gas-phase reaction CH2CCHCHCHCCH → CHCCHCCHCCH + H2 | transition-state theory on ωB97M-V//PBE0-D3(BJ) with Lindemann falloff (remark: this method missed its lab check on main-group rates) | log10 k (s⁻¹) at 300 °C in 100 Pa N$_{2}$ -20.3
Rh(100) bearing a Cp adlayer, slab area 1.82 × 10⁻¹⁴ cm² per cell | rev-vdW-DF2 (remark: at best metastable in rev-vdW-DF2; a forced packing, past saturation) | Φ at 4.4 adsorbates per nm² 4.09 eV | mean Bader partial charge summed over each adsorbate, at 4.4 adsorbates per square nanometer -0.27 e
bare α-Al$_{2}$O$_{3}$ (0001) substrate, F atom (bonded to C) of intact adsorbed CH2F2, at a coverage of 0.73/nm² | PBEsol ΔSCF on r2SCAN+rVV10 geometries (remark: not checked against measurements) | F 1s BE shift (reference: F attached to C in CH$_{2}$F$_{2}$ vapor) 0.12 eV
indium aluminum nitride (InAl$_{7}$N$_{8}$) in Cm, Au atom occupying an In lattice site, atomically ordered alloy | HSE06 | nearest-neighbour distance d$_{NN}$ of Au (neighbour: N), charge -2 2.14 angstrom | displacement of Au from the lattice site in charge state -2 0.32 angstrom
Co substituting for Al at the coincidence interface of Al-terminated θ-CuAl$_{2}$(001) with TiN(001), interfacial solute density of one atom per 0.72 nm², 1:4 surface cells in coincidence at 0°, TiN side strained by 0.3% and 0.3% | PBEsol (remark: the same calculation in r2SCAN missed its lab check; an idealized interface, with no sites tried inside the TiN) | Rice-Wang change in work of separation per solute atom, solute on the TiN fracture surface (negative if embrittling) 3.91 eV
am-In$_{2}$O$_{3}$, O atom (bonded to 4 In; 3.82 Å from the defect) at interstitial H (charge -1; as a hydroxyl; nearest metals In at 2.6 Å, In at 2.7 Å, In at 2.7 Å, In at 2.9 Å and In at 2.9 Å) | HSE06 on r2SCAN geometries (remark: such values missed their lab check; a learned potential made the glass; metals trap two of the electrons, and in HSE06 such forms are almost never as stable as charge +1; includes a lasting rearrangement of the glass) | ¹⁷O quadrupole coupling C_Q (eQV_zz/h) -1.43 MHz
(01$\bar{1}$2) InF$_{3}$, reaction In* + 3 F* + 3 Hacnac(g) → In vacancy + In(acnac)3(g) + 3 HF(g) (acnac = 4-iminopent-2-en-2-olate) at a top In atom (originally bonded to 6 F), periodic surface cell, 1.17 nm² in area | RPBE//r2SCAN+rVV10 (remark: r2SCAN+rVV10 missed its lab check on which materials etch) | ΔE$_{overall}$ per atom removed 3.19 eV
Al(acac)(CH$_{3}$)* → Al(acac)* + CH$_{3}$* on the Ru(10$\bar{1}$1) surface, acac: acetylacetonate | optB88-vdW//rev-vdW-DF2 (remark: this method puts whole depositions too far uphill) | reaction energy with each species adsorbed separately 0.13 eV
gaseous InOBr, name: bromooxoindium | binary-encounter-Bethe (BEB) theory on G0W0 levels//ωB97X-D3(BJ) (remark: not checked against measurements) | total ionisation cross section σ$_{ion}$ for 70 eV electrons 10.1 Å² | total ionisation cross section σ$_{ion}$ for 100 eV electrons 9.90 Å² | total ionisation cross section σ$_{ion}$ for 200 eV electrons 8.08 Å² | total ionisation cross section σ$_{ion}$ for 500 eV electrons 4.92 Å² | total ionisation cross section σ$_{ion}$ for 1000 eV electrons 3.04 Å²
a free-standing (-111) film of 6 cation layers cut from monoclinic (P21/c) ZrO2, with 2 H2O taken up on each face, doped with 2 Al for Zr and 1 O vacancy per 44 Å² cell, dopants in the outermost cation layer | r2SCAN+rVV10 (remark: not checked against measurements; includes a lasting rearrangement of the host) | mean effective coordination number (ECoN) of Al 4.5 | mean distance from Al to its bonded neighbours 1.818 angstrom | average Bader charge of Al 2.49 e | smallest aluminum–aluminum spacing 2.60 angstrom | nearest oxygen vacancy–aluminum distance 2.35 angstrom | mean per-bond change in bond vector at large distances from the dopants 0.01 angstrom
gas-phase dissociative electron attachment e⁻ + Mg(EtCp)(NH2) → Mg(NH2) + EtCp⁻ | CCSD(T)//ωB97X-D3(BJ) (remark: not checked against measurements) | reaction threshold energy from thermochemistry at 0 K 1.85 eV
reaction HMe-amd* → Me-amd* + H* on Al-terminated Ni2Al3(10-11), HMe-amd: N,N'-dimethylacetamidine, Me-amd: N,N'-dimethylacetamidinate | r2SCAN+rVV10//rev-vdW-DF2 (remark: not checked against measurements) | reaction energy with each species adsorbed separately -0.55 eV